formula & system & method & remark & IR intensity per cell summed over both in-plane directions [km/mol] \\
\hline
amorphous SiO$_2$ surface with 4.1 OH groups per nm² & band of the bend of CH bonded to two C and Hf (the 6th highest in wavenumber of 6 such; 3 modes per cell) at the reacting site before the step O-H* + (O)2Hf(C5H5)(NMe2)* → (O)3Hf(C5H5)* + HNMe2 (earlier: HfCp(NMe2)3 binds at O-H and loses NMe2 as HNMe2, then the grafted group loses NMe2 as HNMe2 to another O-H), 1.5 nm² cell & PBEsol & not checked against measurements; one small patch, and a learned potential made the glass; rough, from few k-points & 7.2 \\